When TiPdSi$_2$ (Pmc2$_1$) is calculated with PET-OMAD-S (machine-learned potential), the shear modulus (Hill average) is 45.94 GPa, the Young's modulus (Hill average) is 124.7 GPa, the Poisson's ratio (Hill average) is 0.357, the longitudinal speed of sound in a polycrystal is 5.855 km/s, the transverse speed of sound in a polycrystal is 2.758 km/s and the elastic Debye temperature is 379.2 K.
When antifluorite potassium selenide (111) (4.3 Å thick layer) is calculated with LDA, the mean distance to the nearest neighbour is 3.219 Å, the distance between the film's outermost nuclei is 2.156 Å and the shortest distance between two atoms is 3.219 Å.
We ran PBEsol on an In-on-Ge substitution (next to 3 S) in Ge₃SSeTe (P3m1, trigonal) (sublattice concentration 1/12) and found that its lattice constant a is 3.959 Å, its lattice constant c is 10.07 Å, its mean distance from the doped site to its 3 nearest neighbours is 2.760 Å and its change in volume per atom is 1.068 %.
When NbVO$_5$ (Cm) is calculated with PET-MAD-S 1.6 (machine-learned potential), the volume is 13.1 Å³/atom.
We ran PBE+D4 on ordered Al$_{0.5}$Ga$_{0.5}$Sb (P$\bar{4}$m2) and found that its calculated band gap is 0.46 eV.
We ran LAK on Sr$_2$Ir$_3$O$_8$ (R$\bar{3}$m) (remark: doubtful: it includes the strain energy of another functional's geometry) and found that its formation energy is -1.67 eV/atom.
We ran r2SCAN on indium antimonide-I (110) (11.5 Å thick layer) and found that its ionization potential is 4.74 eV. Experimentally, it has an ionisation energy of 4.77 eV (single crystal, (110) face, photoelectric threshold).
We ran AM05 on the (010) surface of PbSi2Ge3 (Imm2) (18.4 Å film) and found that its density of states within about 0.2 eV of the Fermi level is 0.169 states/eV per atom.
We ran HSE06@PBE on LaSi$_2$TaO$_8$ (100) (I$\bar{4}$m2) (6.9 Å thick layer) and found that its calculated band gap is 5.09 eV.
We ran HSEsol on SnGe4Te5 (Cm) (remark: doubtful: the step to a band edge, which was taken from another method's bands, may not hold here) and found that its calculated band gap is 0.47 eV.
We ran PBEsol on the (001) surface of MgO (Fm-3m) (12.6 Å film) and found that its ionization potential is 5.27 eV. As measured, MgO (Fm-3m) has an ionisation energy of 9.1 eV (UPS).
We ran LDA on the (010) surface of η2-AlCu (C2/m) (8.0 Å film) and found that its work function is 4.86 eV.